Calculations on potassium substituting for carbon (K_{C}) in zincblende SiC with r²SCAN (remark: the spin is unsure) yield a K site-projected magnetic moment inside the PAW augmentation sphere, defect charge 0 of 0.02 μB. With LAK ΔSCF on r2SCAN geometries, we obtain for the nearest metal to an H on metal at an O vacancy holding two H (charge +2) in low-density amorphous InGaZnO4 (4.75 g/cm³) (remark: not checked against measurements; a learned potential made the glass; without the cell's charged background, about 0.2 eV higher per unit of positive charge) a mean Ga 2p core-level binding-energy shift over 6 Ga sites (relative to the Ga mean in the defect-free film) of 0.59 eV, a minimum Ga 2p core-level binding-energy shift over 6 Ga sites (relative to the Ga mean in the defect-free film) of 0.09 eV and a XPS binding-energy shift of Ga 2p from the gallium average in the defect-free film (highest value among 6 sites where the probed atom is Ga) of 1.23 eV. With r2SCAN-D4//ωB97X-D3(BJ), we obtain for the gas-phase dissociation SeMeBr → SeBr + CH3 (remark: not checked against measurements) a bond dissociation energy at 0 K of 2.35 eV. Calculations on substitutional Au solute on the Al site at a coherent (111) twin boundary in cubic Al (Fm-3m) (relative to its site in the bulk) with PBEsol on rescaled r2SCAN geometries (VASP) (remark: not checked against measurements) yield an E_seg (hexagonal stacking, 0.0 Å from the fault midplane) of -0.018 eV and a site energy at 2.3 Å from the fault center (cubic stacking) of 0.059 eV. With HSE06-D3(BJ)//r2SCAN+rVV10, we obtain for the etch step (*N)2(*NH)SiF + CHF3(g) → (*N)2SiF2 + *NH(CHF2) (CHF3 breaking the Si-N back bond (to *NH)) on beta-Si3N4 (0001) surface bearing 6.0 NH2 and 6.0 NH per nm² (1.50 nm² cell) (remark: r2SCAN+rVV10 missed its lab check on barriers) an intrinsic barrier from the adsorbed state of 4.83 eV, a transition-state energy relative to the separated reactants of 4.51 eV, a reverse activation energy of 1.52 eV and an effective barrier, defined as the largest rise from any state to a later state of 4.83 eV. Calculations on the IrCl⁺ + PF3⁻ channel in the electron-impact ion-pair dissociation of gas-phase IrCl(PF3) with PBE0-D3(BJ)//ωB97X-D3(BJ) (remark: not checked against measurements) yield a reaction threshold energy from thermochemistry at 0 K of 11.72 eV. Calculations on wurtzite AlN with C replacing N at the 180° domain wall on (10-10) (the zigzag inversion boundary IDB*, at -2% biaxial strain across the polar axis, charge -1, one defect per 92 Å² of wall, wall moving held flat) with HSE06 on r2SCAN+rVV10 geometries (remark: not checked against measurements) yield an activation energy for motion of an equal area of pristine domain wall of 3.769 eV. With HSE06 on r2SCAN+rVV10 geometries, we obtain for α-PbO2-type TiO2 with 1 Sc for Ti and 1 Cl for O in 8 formula units (lowest arrangement found, stress-free, space group P1) (remark: not checked against measurements; the α-PbO2-type cell's phonons weren't tested) a calculated band gap of 4.2 eV.